Calculated properties

WMo₂Se₄S₂ in P3m1
functional: r2SCAN + SOC
remark: The undoped crystal's own electrons and holes change the coefficient by 10 μV/K or more up to 10¹⁹ per cm³ at 900 K, and the second set's often at heavier doping and lower temperature too. Those values hang on the gap, and on giving electrons and holes the same relaxation time. r2SCAN usually makes a gap too narrow. HSE06 gives these bands a gap of 1.13 eV
intrinsic Seebeck coefficient at 600 K with DOS scattering: -472 μV/K
intrinsic Seebeck coefficient at 900 K with DOS scattering: -375 μV/K

Ca₄GeP₄ in P4₂/nmc
functional: r2SCAN + SOC
remark: The undoped crystal's own electrons and holes change the coefficient by 10 μV/K or more up to 10¹⁹ per cm³ at 600 K and up to 10²⁰ at 900 K, and the second set's often at heavier doping and lower temperature too. Those values, of which some even have their sign reversed, hang on the gap, and on giving electrons and holes the same relaxation time. r2SCAN usually makes a gap too narrow. HSE06 gives these bands a gap of 0.79 eV
intrinsic Seebeck coefficient at 300 K with DOS scattering: -627 μV/K
intrinsic Seebeck coefficient at 600 K with DOS scattering: -360 μV/K
intrinsic Seebeck coefficient at 900 K with DOS scattering: -268 μV/K

DyMgIn in P-62m
functional: r2SCAN + SOC
remark: The undoped crystal's own electrons and holes change the coefficient by 10 μV/K or more up to 10²⁰ per cm³ at 300 K, up to 10²¹ at 600 K and up to 10²¹ at 900 K, and the second set's often at heavier doping and lower temperature too. Those values, of which some even have their sign reversed, hang on the overlap, and on giving electrons and holes the same relaxation time. r2SCAN can close a real gap. In the DFT code and without spin-orbit coupling, HSE06 gives these bands no gap
intrinsic Seebeck coefficient at 300 K with DOS scattering: 6 μV/K
intrinsic Seebeck coefficient at 600 K with DOS scattering: 10 μV/K
intrinsic Seebeck coefficient at 900 K with DOS scattering: 9 μV/K

LiAlB₁₄ in Imma
functional: HSE06 + SOC
intrinsic Seebeck coefficient at 900 K with DOS scattering: -855 μV/K

zirconium diiodide (ZrI₂) in Pmn2₁
functional: r2SCAN + SOC
remark: The undoped crystal's own electrons and holes change the coefficient by 10 μV/K or more up to 10¹⁸ per cm³ at 300 K, up to 10²⁰ at 600 K and up to 10²⁰ at 900 K, and the second set's often at heavier doping and lower temperature too. Those values, of which some even have their sign reversed, hang on the gap, and on giving electrons and holes the same relaxation time. r2SCAN usually makes a gap too narrow. HSE06 gives these bands a gap of 0.65 eV
intrinsic Seebeck coefficient at 300 K with DOS scattering: 369 μV/K
intrinsic Seebeck coefficient at 600 K with DOS scattering: 158 μV/K
intrinsic Seebeck coefficient at 900 K with DOS scattering: 52 μV/K

IrSiS in P2₁/c
functional: HSE06 + SOC
intrinsic Seebeck coefficient at 900 K with DOS scattering: 759 μV/K

ordered Ba₀.₈Sr₀.₂Te in R3̄m
functional: r2SCAN + SOC
intrinsic Seebeck coefficient at 900 K with DOS scattering: -348 μV/K

SrIn₂N₂ in P6₃/mmc
functional: r2SCAN + SOC
remark: The undoped crystal's own electrons and holes change the coefficient by 10 μV/K or more up to 10¹⁹ per cm³ at 900 K, and the second set's often at heavier doping and lower temperature too. Those values hang on the gap, and on giving electrons and holes the same relaxation time. r2SCAN usually makes a gap too narrow. HSE06 gives these bands a gap of 1.12 eV
intrinsic Seebeck coefficient at 600 K with DOS scattering: -512 μV/K
intrinsic Seebeck coefficient at 900 K with DOS scattering: -341 μV/K

tetragonal tungstic oxide in P4/nmm
functional: r2SCAN + SOC
remark: The undoped crystal's own electrons and holes change the coefficient by 10 μV/K or more up to 10¹⁸ per cm³ at 600 K and up to 10¹⁹ at 900 K, and the second set's often at heavier doping and lower temperature too. Those values, of which some even have their sign reversed, hang on the gap, and on giving electrons and holes the same relaxation time. r2SCAN usually makes a gap too narrow. HSE06 gives these bands a gap of 1.70 eV
intrinsic Seebeck coefficient at 600 K with DOS scattering: -776 μV/K
intrinsic Seebeck coefficient at 900 K with DOS scattering: -542 μV/K

CuHgInTe₃ in Cm
functional: HSE06 + SOC
intrinsic Seebeck coefficient at 300 K with DOS scattering: -569 μV/K
intrinsic Seebeck coefficient at 600 K with DOS scattering: -275 μV/K
intrinsic Seebeck coefficient at 900 K with DOS scattering: -182 μV/K

K₄CaU₃O₁₂ in Im3̄m
functional: r2SCAN + SOC
intrinsic Seebeck coefficient at 900 K with DOS scattering: 1013 μV/K

AgP15 in P-1
functional: HSE06 + SOC
intrinsic Seebeck coefficient at 900 K with DOS scattering: -67 μV/K

BaAg2GeSe2S2 in C2
functional: r2SCAN + SOC
remark: The undoped crystal's own electrons and holes change the coefficient by 10 μV/K or more up to 10¹⁸ per cm³ at 900 K, and the second set's often at heavier doping and lower temperature too. Those values hang on the gap, and on giving electrons and holes the same relaxation time. r2SCAN usually makes a gap too narrow. HSE06 gives these bands a gap of 1.29 eV
intrinsic Seebeck coefficient at 600 K with DOS scattering: 119 μV/K
intrinsic Seebeck coefficient at 900 K with DOS scattering: 100 μV/K

LiSi in I41/a
functional: HSE06 + SOC
intrinsic Seebeck coefficient at 300 K with DOS scattering: 234 μV/K
intrinsic Seebeck coefficient at 600 K with DOS scattering: 81 μV/K
intrinsic Seebeck coefficient at 900 K with DOS scattering: 37 μV/K

Ba₂SiP₂ in P2₁/c
functional: r2SCAN + SOC
remark: The undoped crystal's own electrons and holes change the coefficient by 10 μV/K or more up to 10¹⁸ per cm³ at 600 K and up to 10¹⁹ at 900 K, and the second set's often at heavier doping and lower temperature too. Those values, of which some even have their sign reversed, hang on the gap, and on giving electrons and holes the same relaxation time. r2SCAN usually makes a gap too narrow. HSE06 gives these bands a gap of 0.80 eV
intrinsic Seebeck coefficient at 300 K with DOS scattering: -204 μV/K
intrinsic Seebeck coefficient at 600 K with DOS scattering: -184 μV/K
intrinsic Seebeck coefficient at 900 K with DOS scattering: -185 μV/K

HfCu₂P₂ in P3̄m1
functional: r2SCAN + SOC
remark: The undoped crystal's own electrons and holes change the coefficient by 10 μV/K or more up to 10²¹ per cm³ at 300 K, up to 10²¹ at 600 K and up to 10²¹ at 900 K, and the second set's often at heavier doping and lower temperature too. Those values, of which some even have their sign reversed, hang on the overlap, and on giving electrons and holes the same relaxation time. r2SCAN can close a real gap
intrinsic Seebeck coefficient at 300 K with DOS scattering: 2 μV/K
intrinsic Seebeck coefficient at 600 K with DOS scattering: 6 μV/K
intrinsic Seebeck coefficient at 900 K with DOS scattering: 12 μV/K

Ba₃CaBi₂O₉ in P3̄m1
functional: r2SCAN + SOC
remark: The undoped crystal's own electrons and holes change the coefficient by 10 μV/K or more up to 10¹⁹ per cm³ at 600 K and up to 10²⁰ at 900 K, and the second set's often at heavier doping and lower temperature too. Those values, of which some even have their sign reversed, hang on the gap, and on giving electrons and holes the same relaxation time. r2SCAN usually makes a gap too narrow. HSE06 gives these bands a gap of 1.38 eV
intrinsic Seebeck coefficient at 300 K with DOS scattering: -851 μV/K
intrinsic Seebeck coefficient at 600 K with DOS scattering: -396 μV/K
intrinsic Seebeck coefficient at 900 K with DOS scattering: -250 μV/K

Al2CS in P-4m2
functional: HSE06 + SOC
intrinsic Seebeck coefficient at 600 K with DOS scattering: -952 μV/K
intrinsic Seebeck coefficient at 900 K with DOS scattering: -678 μV/K

NiHg4 in Im-3m
functional: r2SCAN + SOC
remark: The undoped crystal's own electrons and holes change the coefficient by 10 μV/K or more up to 10²¹ per cm³ at 300 K, up to 10²¹ at 600 K and up to 10²¹ at 900 K, and the second set's often at heavier doping and lower temperature too. Those values hang on the overlap, and on giving electrons and holes the same relaxation time
intrinsic Seebeck coefficient at 300 K with DOS scattering: -11 μV/K
intrinsic Seebeck coefficient at 600 K with DOS scattering: -24 μV/K
intrinsic Seebeck coefficient at 900 K with DOS scattering: -36 μV/K

YNiSb in F-43m
functional: HSE06 + SOC
intrinsic Seebeck coefficient at 300 K with DOS scattering: 603 μV/K
intrinsic Seebeck coefficient at 600 K with DOS scattering: 303 μV/K
intrinsic Seebeck coefficient at 900 K with DOS scattering: 200 μV/K

monoclinic BaBiO3 in C2/m
functional: HSE06 + SOC
intrinsic Seebeck coefficient at 600 K with DOS scattering: -471 μV/K
intrinsic Seebeck coefficient at 900 K with DOS scattering: -317 μV/K

ThOSe in P4/nmm
functional: r2SCAN + SOC
remark: The undoped crystal's own electrons and holes change the coefficient by 10 μV/K or more up to 10¹⁸ per cm³ at 900 K, and the second set's often at heavier doping and lower temperature too. Those values hang on the gap, and on giving electrons and holes the same relaxation time. r2SCAN usually makes a gap too narrow. HSE06 gives these bands a gap of 1.36 eV
intrinsic Seebeck coefficient at 600 K with DOS scattering: -94 μV/K
intrinsic Seebeck coefficient at 900 K with DOS scattering: -188 μV/K

Mg3Sb2 in P-3m1
functional: r2SCAN + SOC
remark: The undoped crystal's own electrons and holes change the coefficient by 10 μV/K or more up to 10¹⁸ per cm³ at 600 K and up to 10¹⁹ at 900 K, and the second set's often at heavier doping and lower temperature too. Those values, of which some even have their sign reversed, hang on the gap, and on giving electrons and holes the same relaxation time. r2SCAN usually makes a gap too narrow. HSE06 gives these bands a gap of 0.48 eV
intrinsic Seebeck coefficient at 300 K with DOS scattering: 393 μV/K
intrinsic Seebeck coefficient at 600 K with DOS scattering: 170 μV/K
intrinsic Seebeck coefficient at 900 K with DOS scattering: 88 μV/K

Hg3TeSe2 in Cc
functional: HSE06 + SOC
intrinsic Seebeck coefficient at 300 K with DOS scattering: -92 μV/K
intrinsic Seebeck coefficient at 600 K with DOS scattering: -72 μV/K
intrinsic Seebeck coefficient at 900 K with DOS scattering: -63 μV/K

AgAuGa₂Te₄ in I4̄
functional: HSE06 + SOC
intrinsic Seebeck coefficient at 300 K with DOS scattering: -959 μV/K
intrinsic Seebeck coefficient at 600 K with DOS scattering: -495 μV/K
intrinsic Seebeck coefficient at 900 K with DOS scattering: -328 μV/K

NaCu₃Te₂ in R3̄m
functional: HSE06 + SOC
intrinsic Seebeck coefficient at 600 K with DOS scattering: -657 μV/K
intrinsic Seebeck coefficient at 900 K with DOS scattering: -445 μV/K

TaO2 in I41/a
functional: r2SCAN + SOC
remark: The undoped crystal's own electrons and holes change the coefficient by 10 μV/K or more up to 10¹⁹ per cm³ at 600 K and up to 10²⁰ at 900 K, and the second set's often at heavier doping and lower temperature too. Those values, of which some even have their sign reversed, hang on the gap, and on giving electrons and holes the same relaxation time. r2SCAN usually makes a gap too narrow. HSE06 gives these bands a gap of 1.32 eV; The holes are so heavy that they may hop rather than move in bands, which the calculation assumes
intrinsic Seebeck coefficient at 600 K with DOS scattering: -306 μV/K
intrinsic Seebeck coefficient at 900 K with DOS scattering: -247 μV/K

Cd₄BeSe₅ in I4̄
functional: r2SCAN + SOC
intrinsic Seebeck coefficient at 900 K with DOS scattering: -779 μV/K

Zr₃Sn₂S₈ in C2/m
functional: HSE06 + SOC
intrinsic Seebeck coefficient at 600 K with DOS scattering: -117 μV/K
intrinsic Seebeck coefficient at 900 K with DOS scattering: 24 μV/K

GeP₂Se₆ in R3
functional: r2SCAN + SOC
remark: The undoped crystal's own electrons and holes change the coefficient by 10 μV/K or more up to 10¹⁸ per cm³ at 600 K and up to 10²⁰ at 900 K, and the second set's often at heavier doping and lower temperature too. Those values, of which some even have their sign reversed, hang on the gap, and on giving electrons and holes the same relaxation time. r2SCAN usually makes a gap too narrow. HSE06 gives these bands a gap of 1.01 eV
intrinsic Seebeck coefficient at 600 K with DOS scattering: -436 μV/K
intrinsic Seebeck coefficient at 900 K with DOS scattering: -282 μV/K

silver indium diselenide (AgInSe₂) in R3m
functional: r2SCAN + SOC
remark: The undoped crystal's own electrons and holes change the coefficient by 10 μV/K or more up to 10²⁰ per cm³ at 300 K, up to 10²¹ at 600 K and up to 10²¹ at 900 K, and the second set's often at heavier doping and lower temperature too. Those values, of which some even have their sign reversed, hang on the overlap, and on giving electrons and holes the same relaxation time. r2SCAN can close a real gap. HSE06 gives these bands no gap
intrinsic Seebeck coefficient at 300 K with DOS scattering: -49 μV/K
intrinsic Seebeck coefficient at 600 K with DOS scattering: -81 μV/K
intrinsic Seebeck coefficient at 900 K with DOS scattering: -80 μV/K

Ba3Si2As4 in C2/c
functional: HSE06 + SOC
intrinsic Seebeck coefficient at 900 K with DOS scattering: -731 μV/K